DFT results

compound, space group, system, theory, remark, result
gaseous Co(CO)2(NO)(thf), -, name: dicarbonyl(nitrosyl)(tetrahydrofuran)cobalt, PBE0-D3(BJ)//ωB97X-D3(BJ), not checked against measurements, vertical IE 7.23 eV; adiabatic ionization potential 6.60 eV; AEA (anion consists of loosely bound fragments) 1.35 eV; VDE of the anion (dissociated into weakly bound fragments) 2.30 eV
hexagonal La2O3, P-3m1, "Cu on La's site, charge -1, spin 1/2, about Cs symmetry, nucleus: La with 7 O at 2.34 to 2.94 Å, 5.01 Å from the atom with the most spin", r²SCAN on HSE06 geometries, hardly checked against measurements for such a metal; the isotropic part lacks core polarization, ¹³⁹La Fermi contact hyperfine coupling 10.6 MHz; axial component T of the ¹³⁹La A-tensor (A∥ = a_iso + 2T) 3.02 MHz
O vacancy with added 2 H near the interface of SiO2 on the polar faces of 4H-SiC, -, "0.7 Å into the amorphous SiO2 from interface 2, the C face, (000-1), of 4H-SiC against SiO2", hybrid DFT (HSE06), one site in one model; shallow levels aren't counted, stable net charge throughout the forbidden gap of the 4H polytype of SiC 0.00 e
step HCOOH* + Cl* → HCOO* + HCl* on Ir(111) with a preadsorbed Cl coverage of 7.8 nm⁻², -, 1.03 nm² cell, harmonic transition-state theory on optB88-vdW//rev-vdW-DF2, the same calculation in rev-vdW-DF2 missed its lab check on clean surfaces' barriers; the search may have missed a lower arrangement of the layer, base-10 logarithm of the per-site forward rate constant in s⁻¹ at 200 °C and unit coverages 2.9; base-10 logarithm of the per-site forward rate constant in s⁻¹ at 300 °C and unit coverages 4.1; base-10 logarithm of the per-site forward rate constant in s⁻¹ at 400 °C and unit coverages 4.9; base-10 logarithm of the per-site reverse rate constant in s⁻¹ at 300 °C and unit coverages 5.8
Zn_Ti in a-Ti47N33O20, -, mean over sites, PBEsol on r²SCAN geometries, not checked against measurements; a learned potential made the glass; some hops end in hardly any well; only 1 site gave a value; sites were chosen for an easy hop of the host's atom, Em into a neighbouring V_Ti 0.22 eV; excess activation energy of vacancy-mediated hopping over Ti's own (hop barrier difference less vacancy binding) -1.01 eV
amorphous In-Zn-O with In:Zn = 2:1, -, "O atom (bonded to 1 In and 3 Zn; 3.42 Å from the defect) at an O vacancy holding one H (charge +1; as H on metal; the missing O was bonded to 3 In; nearest metals In at 1.7 Å, In at 2.0 Å, In at 3.3 Å, Zn at 3.5 Å and In at 3.6 Å)", LAK on r²SCAN geometries, such values missed their lab check; a learned potential made the glass; includes a lasting rearrangement of the glass, electric quadrupole coupling constant C_Q of the O-17 nucleus -2.50 MHz
bare MgO(100), -, "ordered monolayer of the amine C10H6F17N (R-NH2 → RNH2*, R = 1H,1H,2H,2H-perfluorodecyl), 3.25 molecules per nm², 2 per cell", BEEF-vdW on rev-vdW-DF2 geometries, this kind of calculation missed its lab check; such changes were mostly too negative, "work function change upon coating (vacuum level shift, no band bending) -0.78 eV"
gaseous Mo(CH3O)3F3, -, -, ωB97X-V, -, net dipole moment 3.32 D